Calculated properties

When vanadium at the gallium position in GaSb (minimum-energy configuration at every charge state) is calculated with DFT (r2SCAN) (remark: not checked against measurements), the P_min (q = -1, EF at VBM), lowest principal value of the elastic dipole tensor Pij (P > 0 for expansion) is 0.0 eV, the elastic dipole P_mid (intermediate eigenvalue, positive for outward expansion of the crystal), charge -1, EF = VBM is 0.0 eV and the largest principal value of the elastic dipole tensor in charge state -1 with the Fermi level at the VBM (positive for lattice expansion) is 3.9 eV.
We ran r²SCAN+rVV10//rev-vdW-DF2 on the reaction SiH3I* → SiH3* + I* on Si-terminated Mo5Si3(110) (remark: the same calculation in rev-vdW-DF2 missed its lab check; it probably has a faster way to split; only an estimate, as no saddle converged) and found that its forward barrier Ea,fwd, referenced to the adsorbed reactant is 0.38 eV and its TS energy vs. gas-phase reactant is -1.15 eV.
We ran DFT (r2SCAN) on an O atom (bonded to 4 Zn; 2.61 Å from the defect) at an O vacancy holding two H (charge +2; as one H on metal and a hydroxyl; the missing O was bonded to 4 Zn; nearest metals Zn at 1.8 Å, Zn at 1.9 Å, Zn at 2.1 Å, Zn at 2.4 Å and Zn at 3.4 Å) in amorphous Ga-Zn oxide (Ga:Zn = 1:2) (remark: such values missed their lab check; a learned potential made the glass) and found that its nuclear quadrupole coupling constant C_Q of ¹⁷O is -3.08 MHz and its quadrupolar asymmetry is 0.79.
We ran r²SCAN+rVV10 on lithium and tantalum co-doped AlN, rocksalt phase, at 16.7% and 16.7% of the cation sites, respectively (zero pressure, one Al32Li8Ta8N48 SQS) (remark: the same calculation in HSE06 missed its lab check) and found that its computed energy band gap (counting any defect levels) is 1.22 eV.
When the reaction Si-O + NH3 → Si-NH2 + H-O of one molecule with one Si-O bond in amorphous CaMgSi2O6 (at one 1.68 Å bond picked as typical, with the attacked Si bonded to 4 O, and the leaving O to 2 Si and 1 Mg at angles of 96° and 126° to the bond) is calculated with r²SCAN on r²SCAN+rVV10 geometries (remark: the same calculation in r2SCAN+rVV10 missed its lab check on reaction energies; a learned potential made the glass; other bonds change too; the search is unsure in glasses with a metal; includes a lasting rearrangement of the glass), the reaction energy ΔE referenced to the isolated molecule and the bare glass, negative if favorable is 1.46 eV.
When the etch step (*Ge)2(*SiH)Ge• + SF4(g) → (*Ge)2(*SiH)GeF + SF3(g) (the dangling bond taking F from SF4) on Si0.5Ge0.5(100)-(2×1), with one H on each dimer atom (1.22 nm² cell) is calculated with rev-vdW-DF2//r²SCAN+rVV10 (remark: not checked against measurements; one random arrangement of the alloy), the adsorption energy E_ads before reaction (negative = exothermic) is -0.48 eV and the reaction energy before product desorption (relative to isolated reactants) is -1.29 eV.
We ran CCSD(T)//ωB97X-D3(BJ) on the gas-phase ligand exchange MoO2Cl2 + GeH4 → MoH(O)2Cl + GeH3Cl (remark: not checked against measurements) and found that its enthalpy change of the reaction at 298 K is 65.5 kJ/mol.
We ran hybrid DFT (HSE06) on V_Ga close to the coherent Al0.25Ga0.75N/GaN(0001) heterointerface, Al0.25Ga0.75N strained to GaN (1.0 Å into GaN from interface 1, Ga-polarity (0001) face of GaN touching Al0.25Ga0.75N, 4 bonds to N) (remark: one site in one model; the defect moves or rebonds away from this site; this method missed its lab check; includes rebonding) and found that its ΔQ between the relaxed geometries of charge states +3 and 0 is 11.7 amu^½ Å.
We ran DFT (r2SCAN) on an O atom (bonded to 2 In and 2 Ga; 3.20 Å from the defect) at an O vacancy with one H 3.4 Å away (charge -1; as H on metal; the missing O was bonded to 1 In, 1 Ga and 2 Zn; the metals nearest to the vacant site are In at 1.4 Å, In at 2.1 Å, In at 2.1 Å, Zn at 3.0 Å and Ga at 3.4 Å) in amorphous indium gallium zinc oxide with an atomic ratio of In:Ga:Zn = 4:2:3 (remark: such values missed their lab check; a learned potential made the glass; metals trap two of the electrons, and in HSE06 such forms are almost never as stable as charge +1) and found that its nuclear quadrupole coupling constant C_Q of ¹⁷O is 2.32 MHz and its quadrupolar asymmetry is 0.46.
When one Ar atom in amorphous phase of Sc2O3 is calculated with PBE0-D3(BJ) on r²SCAN+rVV10 geometries (remark: not checked against measurements; a learned potential made the glass; in some cells a lower path may be missing, or what the saddle joins is unconfirmed, or the top is approximate, as no saddle converged, or the gas only turns or shifts at the saddle), the gas permeation barrier, taken as the maximum insertion energy along the easiest path through the glass with respect to the free gas (median of 5 supercells) is 4.85 eV and the median Ea for diffusion (highest transition state on the easiest route through the glass vs. the most stable site, n = 5 cells) is 3.18 eV.
When F_i–Mn_Ga in GaN (minimum-energy configuration at every charge state) is calculated with DFT (r2SCAN) (remark: not checked against measurements), the relaxation volume for q = -1, EF at the VBM is 8.9 Å³, the relaxation volume of the defect with charge -1, electron chemical potential at the CBM is 3.2 Å³, the formation energy shift per percent of tensile biaxial (001) strain, q = -1, at EF = EV is -125 meV/%, the strain derivative of the defect formation energy for uniaxial stress along [100] (tensile strain positive), charge state -1, EF at the VBM, minimum over defect orientations is -57 meV/% and the max ∂E_form/∂ε for [100] uniaxial stress, tension positive, maximum taken over orientations, charge state q = -1, εF = VBM is -35 meV/%.
When the band of the O-H stretch of weakly hydrogen-bonded OH bonded to Al (the lower in wavenumber of 2 such; 6 modes per cell) on AlN(0001) with 0.75 ML OH and 0.25 ML H2O on the top-layer Al atoms (in-plane cell area of 1.0 nm²) is calculated with r²SCAN+rVV10 (remark: the slab has an unscreened polarization field; noisy force constants), the ν̃_harm of the band's lowest-wavenumber component is 3683 1/cm, the harmonic wave number of the uppermost mode in the band is 3775 1/cm, the ω_harm for an E-field along the surface normal is 3727 1/cm and the harmonic wavenumber for an electric field parallel to the surface is 3713 1/cm.
We ran hybrid DFT (HSE06) on Mo_Zr in monoclinic ZrO2 and found that its zero-phonon line for hole capture in charge state 0 is 2.69 eV, its lattice reorganization energy λ (h⁺ capture, initial q = 0) is 1.02 eV, its mean energy of the phonons coupled to hole capture by a centre of charge 0 is 73 meV, its Huang–Rhys factor (lower bound) for hole capture in the 0 charge state is 14.0, its classical barrier height Eb for nonradiative h⁺ capture at q = 0 is 0.68 eV and its luminescence band maximum for radiative capture of a hole by the defect with charge 0 is 1.66 eV.
When an O atom (bonded to 2 In and 1 Ga; 3.49 Å from the defect) at an O vacancy (charge 0; the missing O was bonded to 3 In; nearest metals In at 1.5 Å, In at 2.3 Å, In at 2.8 Å, In at 3.8 Å and In at 3.9 Å) in amorphous indium gallium zinc oxide with an atomic ratio of In:Ga:Zn = 4:1:1 is calculated with LAK on r²SCAN geometries (remark: such values missed their lab check; a learned potential made the glass; includes a lasting rearrangement of the glass), the nuclear quadrupole coupling constant C_Q of ¹⁷O is 3.62 MHz.
When vanadium at the indium position in cubic In2O3 (charge 0, spin 1, on the In site with 6 O at a mean 2.19 Å, about C2 symmetry, nucleus: In with 6 O at 2.13 to 2.24 Å, 3.82 Å from the atom with the most spin, mean of 2 alike) is calculated with PBEsol on HSE06 geometries, the ¹¹⁵In nuclear quadrupole coupling constant is 146 MHz and the ∫(ρ↑ − ρ↓) dV over the atom's Voronoi cell is 0.003 electrons.
We ran rev-vdW-DF2 on the reaction SiH4* → SiH3* + H* on Si-terminated CoSi2(111) precovered with 2.7 Me-amd per nm² (1.49 nm² cell, Me-amd: N,N'-dimethylacetamidinate) (remark: this method missed its lab check on clean surfaces' barriers; the layer has a lower arrangement that the search missed; counts from the reactant's rearranged layer) and found that its TS energy vs. gas-phase reactant is 0.35 eV.